First-principles data

Task: estimate the optB88-vdW//rev-vdW-DF2 result for Pt(cod) adsorbed on Pt(111) (cod: 1,5-cyclooctadiene) (remark: the same calculation in rev-vdW-DF2 missed its lab check).
Answer: formation energy referenced to solid Pt and gas-phase CH4 and H2 5.93 eV

Q: What does r2SCAN+rVV10 give for the reaction HfCp(OMe)3 → C8H13HfO3* + H* (by C-H scission; HfCp(OMe)3 = (cyclopentadienyl)trimethoxohafnium) at a full inhibitor layer of bis(dimethylamino)dimethylsilane (bound by SiMe2(NMe2)2 → SiC4H12N* + C2H6N*; 1.3 per nm²), less one molecule per cell, on bare W(110) (1.48 nm² cell)?
A: The reacting C-H distance at the transition state is 1.52 Å, the reacting H-W distance at the transition state is 3.21 Å and the reacting C-W distance at the transition state is 2.54 Å.

Q: What does RPBE give for a Si dangling bond (backed by three Si) near the interface of Al2O3 on Si(001) (0.9 Å into the Si from interface 1, the upper (001) face of Si against Al2O3, total charge 0, reaction: Si• + H2O → Si-OH + H) (remark: one path at one site in one model; the bonds that change differ from those named; the released atom ends up bonded, not free; not checked against measurements)?
A: The E_a,rev is 1.59 eV.

Q: What does r2SCAN+rVV10 give for the reaction Si-CH3 + H2 → Si-H + CH4 of one molecule with one Si-CH3 bond in amorphous SiC:H with a hydrogen content of 42 at.% (simulation cell Si40C44H60) (attack at Si in 4-fold C coordination, breaking a typical 1.88 Å bond to C, which has 3 H and 1 Si nearest neighbors and bond angles of 106°, 108° and 120° with that bond) (remark: not checked against measurements; the glass is a bond-switching model)?
A: The E(pre-reaction complex) − E(empty glass) − E(free molecule) is 0.13 eV.